Crystal & Symmetry & Theory & Stiffness coefficient c$_{11}$ [GPa] & Stiffness coefficient c$_{12}$ [GPa] & Stiffness coefficient c$_{13}$ [GPa] & Stiffness coefficient c$_{22}$ [GPa] & Stiffness coefficient c$_{23}$ [GPa] & Stiffness coefficient c$_{33}$ [GPa] \\
\hline
monoclinic AuAg$_{5}$F$_{4}$ & Cm, #8 & r2SCAN & 138 & 89.4 & 56.7 & 102 & 53.1 & 93.9 \\